Calculated properties

With LDA, we obtain for cryolite-type sodium hexafluoroferrate(III) a largest atomic spin magnetic moment of 4.285 μB.
Calculations on orthorhombic Nb<sub>3</sub>VAu<sub>2</sub> (No. 38) with r²SCAN yield a volume per atom of 16.9 A^3/atom.
Calculations on the (110) surface of Zr4N (Cmce) (11.1 Å film) with PBEsol yield a work function φ of 3.20 eV.
With r²SCAN+SOC, we obtain for the (10-10) surface of Mg6PtAg2 (P-3m1) (4.1 Å film) (remark: doubtful) a DOS near E<sub>F</sub> (about ±0.2 eV) of 0.363 states/eV per atom.
With rev-vdW-DF2, we obtain for triclinic HfMoZrSnSe<sub>8</sub> (No. 2) a DOS near E<sub>F</sub> (about ±0.4 eV) of 0.457 states/eV per atom and an energy relative to the composition-weighted average of HfMoSn<sub>2</sub>Se<sub>8</sub> and HfMoZr<sub>2</sub>Se<sub>8</sub> in their C2/m forms of 13.06 meV per atom.
Calculations on triclinic Cu<sub>4</sub>In<sub>4</sub>Te<sub>3</sub>SeS<sub>4</sub> (No. 1) with HSE06 yield a volume per atom of 25.1 A^3/atom.
With optB88-vdW, we obtain for the (001) surface plane of tetragonal TiVGe (No. 139) (6.9 Å thin film) (remark: doubtful: it includes the strain energy of another functional's geometry) a surface energy γ of 1.71 J/m^2.
With LDA, we obtain for the (10-10) surface plane of trigonal In<sub>3</sub>Sb<sub>2</sub> (No. 164) (8.5 Å thin film) (remark: doubtful: it includes the strain energy of another functional's geometry) a surface energy γ of 0.57 J/m^2.